Computed values

Within GGA-PBEsol, Ti2WAl2 (space group C2/m) (at 15 GPa) is found to have a volume per atom of 14 A^3/atom.

tetragonal Ti$_4$NbGa$_3$ (space group I4/mmm) was studied in SG4, where its volume per atom equals 16 A^3/atom.

Within r2SCAN+rVV10, monoclinic W$_2$Ta$_2$C$_3$ (space group C2/m) is found to have a volume per atom of 12 A^3/atom.

Within HSE, tetragonal Rb$_2$SCl$_4$Br$_2$ (space group I4/mmm) is found to have a volume per atom of 30 A^3/atom.

orthorhombic PbCd$_2$STe$_2$ (space group Imm2) (+1.5% (001) biaxial strain) was studied in r²SCAN, where its volume per atom equals 35 A^3/atom.

Within rev-vdW-DF2, monoclinic ordered ZrSe$_{1.5}$Te$_{0.5}$ (space group C2/m) (uniaxial strain ∥ [010]: +1.5%) is found to have a volume per atom of 27 A^3/atom.

Within GGA-PBEsol, monoclinic Sr$_3$Ga$_2$As$_4$ (space group C2/c) is found to have a volume per atom of 27 A^3/atom.

rhombohedral Al$_6$BAs$_7$ (space group R3m) was studied in GGA-PBEsol, where its volume per atom equals 22 A^3/atom.